Simulation summary

Q: What does DFT (LDA) give for AbA BcB CaC AbA BcB CaC AbA BcB-stacked 8-layer WSe$_2$ (stacking written from the bottom layer up, anion sites capitalized) (remark: not checked against measurements)?
A: The spacing between the facing atomic planes of layers 7 and 8 (from the bottom) is 3.081 Å.

Task: estimate the HSE06 on r2SCAN geometries result for P on Se's site at the coherent twin boundary on (111) in ZnSe in F-43m (a rotation twin, charge -1) (remark: not checked against measurements).
Answer: segregation energy (on the site nearest the fault plane, negative if bound, from the side of the polar fault on which the guest's energy is lower) 0.020 eV and segregation energy (on the lowest site near the fault, negative if bound, from the side of the polar fault on which the guest's energy is lower) 0.006 eV

Task: estimate the r2SCAN+rVV10 result for magnesium- and hafnium-codoped wurtzite GaN, with 8.33% and 8.33% of cation sites occupied, respectively ((0001) film, ε$_{xx}$ = ε$_{yy}$ = -2%, single SQS cell (Ga$_{40}$Mg$_4$Hf$_4$N$_{48}$)) (remark: not checked against measurements).
Answer: lattice constant a 3.164 Å and lattice constant c 5.258 Å

Q: What does r2SCAN-D4//ωB97X-D3(BJ) give for AlH(SiH$_3$)(g) dissociating to AlH(g) and SiH$_3$(g) (remark: not checked against measurements)?
A: The bond dissociation energy at 0 K is 1.73 eV.